ZnRe3N6 in P63/mcm, (0001) surface
functional: r2SCAN
E_surf: 0.96 J/m²

Cu3Mg in No. 115
functional: r2SCAN
crystal density: 6.60 g cm⁻³
cohesive energy (E_coh): 3.41 eV per atom
density of states at the Fermi level: 0.345 per eV per atom

InLi5O4 in No. 59
functional: HSE06
net magnetization: 0.00 μ_B/atom

Co3W2Ge in No. 194
functional: PBEsol
net magnetization: 0.00 μ_B/atom

Nd4SmTbTa2N8 in C2/m, (241) surface
functional: r2SCAN
remark: on (241), N next to Tb, H to N and Tb, at a higher saddle than the lowest, with the bond at 1.32 Å
transition-state energy ETS for dissociative adsorption of NH3 (r²SCAN): -0.3 eV

TaAu2AgTe4 in No. 111
functional: r²SCAN+rVV10
calculated energy band gap: 1.23 eV

SnCaO3 in No. 148, (01-12) surface plane
functional: r2SCAN
E_surf: 1.14 J/m²

Pd3ZnF8 in No. 65
functional: r²SCAN+rVV10
cell volume per atom: 13.3 A^3/atom

YLiTe2 in No. 166, (0001) surface plane, another termination
functional: r2SCAN
remark: may be polar
E_surf: 0.71 J/m²

As6S5 in No. 1, non-spin-polarized
functional: r²SCAN+rVV10
calculated minimum direct energy gap: 1.90 eV

NiFeSi2 in No. 4
functional: r2SCAN
remark: the magnetic order is undecided
largest site-resolved magnetic moment: 0.50 μ_B
magnetic polarization J: 0.00 T
absolute value of the spin polarization at EF: 0.00 %
magnetic energy difference ΔE = E_other − EFM (lowest-energy other order): -2 meV per magnetic atom

BAs in No. 166
functional: HSE06
calculated energy band gap: 0.96 eV
experiment: BAs (zincblende, F-43m): band gap 1.82 eV

YIrTe4 in Pnma, elements: metals
functional: r²SCAN+rVV10
remark: another defect is cheaper
lowest antisite pair formation energy: 2.16 eV

Al8ZnPt5Ni5Ti in No. 119
functional: PBEsol
crystal density: 10.05 g cm⁻³
E_compound − E_competing phases: 45 meV/atom
density of states at the Fermi level: 0.49 per eV per atom

Al7Fe6 in No. 166
functional: r2SCAN
bulk modulus: 128 GPa

Cs4Li3TaAs4 in I-42m, (001) surface
functional: band alignment in G0W0 (on r²SCAN's bands)
IP (G0W0): 2.04 eV
depth of the G0W0 conduction band minimum below the vacuum level at the most stable surface: -0.14 eV

InZrMgB3 in No. 166
functional: r2SCAN
bulk modulus: 121 GPa

Ra2Hf6N9 in P21/c, (001) surface
functional: r2SCAN
E_surf: 0.23 J/m²

Ti2BC in No. 12
functional: r2SCAN
crystal density: 4.58 g cm⁻³
E_compound − E_competing phases: 19 meV/atom
cohesive energy (E_coh): 6.76 eV per atom
density of states at the Fermi level: 0.29 per eV per atom

Ti4Zn2N3 in No. 164, (0001) surface plane
functional: r2SCAN
WF: 4.42 eV

AlZr6N in No. 148
functional: r2SCAN
cell volume per atom: 20.0 A^3/atom

L12 Al3Ce
functional: r2SCAN
√⟨v_F²⟩: 3.76 10⁵ m/s
ωp,a: 4.37 eV
ħω_p,b: 4.37 eV
Drude plasma frequency for E ∥ c: 4.37 eV

KVO2 in R-3m
functional: r2SCAN
shear modulus μ: 71 GPa
elastic modulus: 177 GPa

CsTa2O5F in I-4m2
functional: r2SCAN
crystal density: 6.75 g cm⁻³
E_compound − E_competing phases: -23 meV/atom
cohesive energy (E_coh): 6.65 eV per atom